{"compound": "LiSrCaAlO4", "space_group": "P21", "method": "r²SCAN+rVV10", "K0 [GPa]": 98}